the gas-phase fragmentation of precursor ion [CF3SH]⁻ (a loose complex) to product ion [CF2SH]⁻ by neutral loss of F (parent molecule: trifluoromethanethiol) was studied in ωB97M-V//ωB97X-D3(BJ) (remark: not checked against measurements), where its dissociation energy at 0 K equals 4.44 eV.

Within ωB97M-V//ωB97X-D3(BJ), the gas-phase dissociation SnF4(thf)⁻ (in loosely held pieces) → SnF4⁻ + THF (thf: tetrahydrofuran) (remark: not checked against measurements) is found to have a dissociation energy at 0 K of 0.36 eV.

the gas-phase dissociation Zr(NH2)2(NMe2)2⁺ → Zr(NH2)(NMe2)2 + NH2⁺ was studied in ωB97M-V//ωB97X-D3(BJ) (remark: not checked against measurements), where its dissociation energy at 0 K equals 8.42 eV.

Within ωB97M-V//ωB97X-D3(BJ), gas-phase cleavage of the parent ion SiI2⁺ into the fragment ion SiI⁺ and atomic I (remark: not checked against measurements) is found to have a dissociation energy at 0 K of 1.14 eV.

Within ωB97M-V//ωB97X-D3(BJ), Mo(PF3)5⁺ → PF3⁺ + Mo(PF3)4 (gas phase) (remark: not checked against measurements) is found to have a dissociation energy at 0 K of 4.77 eV.

the gas-phase dissociation NbO(OMe)2⁺ → NbO(OMe)⁺ + OCH3 was studied in ωB97M-V//ωB97X-D3(BJ) (remark: not checked against measurements), where its dissociation energy at 0 K equals 4.66 eV.

the F⁻ + CHF2CH dissociation channel of the weakly bound gas-phase adduct CHF2CHF⁻ (parent molecule: 1,2,2-trifluoroethyl radical) was studied in ωB97M-V//ωB97X-D3(BJ) (remark: not checked against measurements), where its dissociation energy at 0 K equals 3.76 eV.

Within ωB97M-V//ωB97X-D3(BJ), the gas-phase reaction MoSCl2⁻ → MoCl2 + S⁻ (remark: not checked against measurements; unsure, as CCSD(T) disagrees) is found to have a dissociation energy at 0 K of 4.86 eV.

the gas-phase dissociation HfCp2F⁺ → HfCp2⁺ + F was studied in ωB97M-V//ωB97X-D3(BJ) (remark: not checked against measurements), where its dissociation energy at 0 K equals 6.33 eV.

Within ωB97M-V//ωB97X-D3(BJ), the fragmentation pathway [TeO2Cl2]⁺ → TeOCl2 + [O]⁺ (gas phase) (remark: not checked against measurements) is found to have a dissociation energy at 0 K of 4.63 eV.

Within ωB97M-V//ωB97X-D3(BJ), the gas-phase dissociation WO2Br2⁻ → WO2Br + Br⁻ (remark: not checked against measurements) is found to have a dissociation energy at 0 K of 3.03 eV.

the gas-phase dissociation MoO(NMe2)2⁺ → Mo(NMe2)2 + O⁺ was studied in ωB97M-V//ωB97X-D3(BJ) (remark: not checked against measurements), where its dissociation energy at 0 K equals 14.16 eV.

Within ωB97M-V//ωB97X-D3(BJ), the gas-phase dissociation Y(iPr-fmd)2⁺ → Y(iPr-fmd)⁺ + iPr-fmd (iPr-fmd: N,N'-diisopropylformamidinato) (remark: not checked against measurements) is found to have a dissociation energy at 0 K of 5.70 eV.

the gas-phase dissociation NsBu2⁻ → CH3CH2CH(CH3)N⁻ + CH3CHCH2CH3 (parent molecule: di-sec-butylaminyl radical) was studied in ωB97M-V//ωB97X-D3(BJ) (remark: not checked against measurements), where its dissociation energy at 0 K equals 3.66 eV.

the gas-phase dissociation ZnEt(nBu)⁺ → ZnEt + nBu⁺ (rearranged) was studied in ωB97M-V//ωB97X-D3(BJ) (remark: not checked against measurements), where its dissociation energy at 0 K equals 1.75 eV.

the gas-phase dissociation AlMe2(Me-amd)⁺ → AlMe(Me-amd) + CH3⁺ (Me-amd: N,N'-dimethylacetamidinato) was studied in ωB97M-V//ωB97X-D3(BJ) (remark: not checked against measurements), where its dissociation energy at 0 K equals 5.82 eV.

GaF2Cl⁻(g) → GaFCl⁻(g) + F(g) was studied in ωB97M-V//ωB97X-D3(BJ) (remark: not checked against measurements), where its dissociation energy at 0 K equals 3.94 eV.

Within ωB97M-V//ωB97X-D3(BJ), the gas-phase dissociation SbMe⁺ → Sb⁺ + CH3 (remark: not checked against measurements; an atom's spin-orbit lowering may be too small) is found to have a dissociation energy at 0 K of 2.82 eV.

Within ωB97M-V//ωB97X-D3(BJ), the gas-phase dissociation Mo(Me-amd)⁻ → Mo + Me-amd⁻ (Me-amd: N,N'-dimethylacetamidinato) (remark: not checked against measurements; a ground state's spin is unsure) is found to have a dissociation energy at 0 K of 1.45 eV.

Within ωB97M-V//ωB97X-D3(BJ), gas-phase cleavage of the parent ion ZrOF⁺ into the fragment ion ZrO⁺ and atomic F (remark: not checked against measurements) is found to have a dissociation energy at 0 K of 5.85 eV.

Within ωB97M-V//ωB97X-D3(BJ), the gas-phase dissociation TaMeCl⁺ → TaMe⁺ + Cl (remark: not checked against measurements) is found to have a dissociation energy at 0 K of 4.72 eV.

Within ωB97M-V//ωB97X-D3(BJ), the gas-phase dissociation Ta(NMe2)2⁺ → Ta(NMe2)⁺ + NMe2 (remark: not checked against measurements; a ground state's spin is unsure; spin-contaminated) is found to have a dissociation energy at 0 K of 4.76 eV.

Within ωB97M-V//ωB97X-D3(BJ), the gas-phase dissociation Hf(OMe)4(NCMe)⁻ → Hf(OMe)4⁻ + MeCN (NCMe: acetonitrile) (remark: not checked against measurements) is found to have a dissociation energy at 0 K of 1.34 eV.

the gas-phase reaction PtOBr2⁻ → PtBr2 + O⁻ was studied in ωB97M-V//ωB97X-D3(BJ) (remark: not checked against measurements), where its dissociation energy at 0 K equals 4.81 eV.